compound; symmetry; functional; remark; calculated energy gap [eV]
Sn2TiMo2S10; P-3m1; r2SCAN; -; 0.0
rhombohedral indium gallium aluminum arsenide (In3Ga3AlAs7); R3m; r2SCAN+D3(BJ); doubtful: so small a gap may close between the k-points; 0.0